DFT results

Calculations on the ligand exchange [Ru(OH)4(H2O)2] + C4H6O6 → [Ru(C4H3O6)(OH)(H2O)2] + 3 H2O in water (ligand, in any protonation state: L-tartrate) with PBE0-D3(BJ)/SMD//B3LYP-D4 with no outer waters (remark: not checked against measurements, and ωB97M-V/SMD's mean absolute error on binding constants is 9.3 log units) yield a base-10 logarithm of the equilibrium constant at 25 °C of 13.9.
With ωB97M-V/SMD//B3LYP-D4 with no outer waters and a literature proton hydration energy, we obtain for ligand substitution in aqueous medium ([Pt(OH)4(H2O)2] + H⁺ + NO3⁻ ⇄ [Pt(NO3)(OH)3(H2O)2] + H2O) (ligand, in any protonation state: nitrate) (remark: not checked against measurements, and ωB97M-V/SMD's mean absolute error on binding constants is 9.3 log units) a base-10 logarithm of the equilibrium constant at 25 °C of 2.9 and a standard Gibbs free energy of reaction at 25 °C of -16.8 kJ mol⁻¹.
With ωB97M-V/SMD//B3LYP-D4 with 12 explicit outer waters, we obtain for the aqueous-phase reaction [Hf(OH)2(H2O)6]²⁺ + C6H6O2 → [Hf(C6H4O2)(H2O)6]²⁺ + 2 H2O (ligand, in any protonation state: catecholate) (remark: not checked against measurements, and ωB97M-V/SMD's mean absolute error on binding constants is 2.5 log units) a base-10 logarithm of the equilibrium constant at 25 °C of 5.3 and a standard Gibbs free energy of reaction at 25 °C of -30.1 kJ mol⁻¹.
With PBE0-D3(BJ)/SMD//B3LYP-D4 with 12 explicit outer waters, we obtain for the reaction [MoO(OH)3(H2O)] + H4SiO4 ⇌ [MoO(H3SiO4)(OH)2(H2O)2] in aqueous solution (ligand, in any protonation state: silicate) (remark: not checked against measurements, and ωB97M-V/SMD's mean absolute error on binding constants is 2.5 log units) a base-10 logarithm of the equilibrium constant at 25 °C of -1.9.
With ωB97M-V/SMD//B3LYP-D4 with no outer waters, we obtain for the ligand exchange [Zr(OH)4(H2O)2] + C5H9NO2 → [Zr(C5H8NO2)(OH)3(H2O)] + 2 H2O in water (ligand, in any protonation state: L-prolinate) (remark: not checked against measurements, and ωB97M-V/SMD's mean absolute error on binding constants is 9.3 log units) a base-10 logarithm of the equilibrium constant at 25 °C of 5.0 and a standard Gibbs free energy of reaction at 25 °C of -28.7 kJ mol⁻¹.
Calculations on the aqueous equilibrium [WO3(OH)]⁻ + C9H7NO ⇌ [WO2(C9H6NO)(OH)2]⁻ (ligand, in any protonation state: 8-hydroxyquinolinate) with PBE0-D3(BJ)/SMD//B3LYP-D4 with 12 explicit outer waters (remark: not checked against measurements, and ωB97M-V/SMD's mean absolute error on binding constants is 2.5 log units) yield a base-10 logarithm of the equilibrium constant at 25 °C of 6.1.
With LC-ωPBE-D3(BJ)/SMD//B3LYP-D4 with no outer waters, we obtain for the complexation reaction [WO4]²⁻ + C6H5NO2 = [WO3(C6H4NO2)(OH)]²⁻ in water (ligand, in any protonation state: picolinate) (remark: not checked against measurements, and ωB97M-V/SMD's mean absolute error on binding constants is 9.3 log units) a base-10 logarithm of the equilibrium constant at 25 °C of 1.1.